Within SOGGA, a (110)-oriented SrV3O8 surface (C2/m) (4.7 Å thick film) is found to have a total magnetic moment per atom of 0.1 μ_B/atom.
Within optB86b-vdW, the (100) surface of RhNi3 (I4/mmm) (7.1 Å film) is found to have a total magnetic moment per atom of 0.7 μ_B/atom.